Calculated properties

formula & case & theory & remark & quadrupole coupling C_Q of ¹⁷O [MHz] & field-gradient asymmetry η \\
\hline
a-InGaZnO4 & O atom (bonded to 1 In and 2 Ga; 2.56 Å from the defect) at interstitial H (charge +1; as a hydroxyl; nearest metals Ga at 2.4 Å, Ga at 2.6 Å, In at 2.7 Å, In at 2.8 Å and In at 2.8 Å) & DFT-r2SCAN & such values missed their lab check; a learned potential made the glass & 5.82 & 0.61 \\